DFT results

Formula & Space group & Theory & Result \\
\hline
Sc3Pt4Zn4 & Immm & r2SCAN & width of hyperbolic range 0.00 eV; mean interband ε2 from 800 to 2500 nm 51 \\
VScC$_2$ & #194 & r2SCAN & mean interband ε2 from 800 to 2500 nm 23 \\
Bi$_2$Ag$_2$Rb$_3$Cs & #6 & r2SCAN+rVV10 & mean electron mass 0.23 m_e \\
SnZnPdRu & #47 & r2SCAN & interband ε2 (3 eV) 13; interband ε2 (5 eV) 8.5 \\
Cs$_2$Mo$_3$O$_{12}$Te & #173 & r2SCAN & energy above hull 0.0 meV/atom; cohesive energy 5.07 eV/atom; density 4.94 g/cm³; formation energy with spin-orbit coupling -2.037 eV/atom \\
CoZr$_6$P$_2$ & #189 & r2SCAN & colour CIELAB (L*) 79; colour CIELAB (a*) -1; colour CIELAB (b*) 3; colour CIELAB (C*) 3 \\
C$_{13}$H$_{10}$ClNO & #4 & r2SCAN+rVV10 & electrons per atom (filled shells, C 2p) 2.8; band centre from the valence band top (filled shells, C 2p) -4.59 eV; electrons per atom (filled shells, H 1s) 0.7; band centre from the valence band top (filled shells, H 1s) -5.81 eV; electrons per atom (filled shells, O 2p) 4.7; band centre from the valence band top (filled shells, O 2p) -3.11 eV \\
CsYS$_2$O$_8$ & #147 & r2SCAN & distance to the next valence band 0.00 eV \\
La2PN & P2/c & r2SCAN shifted to the HSE06 gap & refractive index at 589 nm (perpendicular to the ab plane) 3.12; refractive index at 589 nm (along b) 3.48; refractive index at 589 nm (along a) 3.70 \\
Nb2Te2S & P21/m & r2SCAN & permittivity at 633 nm (ε1) 12; permittivity at 633 nm (ε2) 10 \\
Al$_4$V$_2$Sc & #139 & r2SCAN & nearest neighbours (V–V) 2.61 Å; nearest neighbours (Al–Al) 2.62 Å; nearest neighbours (Sc–Al) 2.81 Å \\
Pd14AlSn & P4/mmm & r2SCAN & bulk modulus 180 GPa \\